Simulation summary

When He trapped at a vacancy of Si in ZrSi2 (space group Cmcm) (the lowest of the inequivalent Si sites, He next to 4 Zr and 6 Si) is calculated with r2SCAN meta-GGA, the He vibrational energy ħω (lowest of three modes, frozen host lattice) is 27 meV, the ħω_2 of He in the frozen host (ω1 ≤ ω2 ≤ ω3) is 49 meV and the highest He vibrational frequency ħω in the rigid-lattice approximation is 55 meV.